a rearranged form of hydroxylated tetragonal SrTiO3(001), SrO-ended, with OH that bridge two Sr and lattice OH, after replacing 1.7 OH per nm² by Cl (1.21 nm² cell) was studied in HSE06//r2SCAN+rVV10, where its highest occupied level of the slab's upper half (relative to vacuum) equals -7.06 eV and its lowest unoccupied level of the slab's upper half (relative to vacuum) equals -3.38 eV. Within r2SCAN+rVV10, diamond(100)-(2×1), with one H on each dimer atom, after adsorbing 2.0 O per nm² (surface unit cell of 1.01 nm²) (remark: a rebuilt layer, which a real surface needn't reach; this method missed its lab check on level shifts) is found to have a highest occupied level of the slab's upper half (relative to vacuum) of -4.71 eV and a lowest unoccupied level of the slab's upper half (relative to vacuum) of -0.49 eV. the Si(111) surface with every top-layer Si capped by one OH, after 7.8 OH per nm² are exchanged for Cl (surface unit cell of 1.15 nm²) was studied in HSE06//r2SCAN+rVV10 (remark: r2SCAN+rVV10 missed its lab check on level shifts), where its highest occupied level of the slab's upper half (relative to vacuum) equals -6.25 eV and its lowest unoccupied level of the slab's upper half (relative to vacuum) equals -4.63 eV. Within r2SCAN+rVV10, initially bare rutile GeO2(110), after replacing 8.4 O per nm² by 2 F each (1.07 nm² cell) (remark: sensitive to the slab's thickness) is found to have a highest occupied level of the slab's upper half (relative to vacuum) of -9.76 eV and a lowest unoccupied level of the slab's upper half (relative to vacuum) of -6.32 eV. Within r2SCAN+rVV10, initially clean beta-Si3N4(10-10) after adsorption of 2.3 × 10¹⁴ HBr molecules/cm² (surface unit cell of 1.32 nm²) (remark: a rebuilt layer, which a real surface needn't reach) is found to have a highest occupied level of the slab's upper half (relative to vacuum) of -5.60 eV and a lowest unoccupied level of the slab's upper half (relative to vacuum) of -2.64 eV. Within HSE06//r2SCAN+rVV10, a restructured bare (001) surface of monoclinic ZrO2 following exchange of 2.8 oxygen atoms per nm² for 2 F apiece (surface unit cell of 1.07 nm²) is found to have a highest occupied level of the slab's upper half (relative to vacuum) of -8.74 eV and a lowest unoccupied level of the slab's upper half (relative to vacuum) of -3.13 eV. Within HSE06//r2SCAN+rVV10, (2×1) Ge(100) with H on every dimer atom, one each, after 6.3 nm⁻² of the H is displaced by Cl (surface unit cell of 1.28 nm²) (remark: r2SCAN+rVV10 missed its lab check on level shifts) is found to have a highest occupied level of the slab's upper half (relative to vacuum) of -6.66 eV and a lowest unoccupied level of the slab's upper half (relative to vacuum) of -4.92 eV.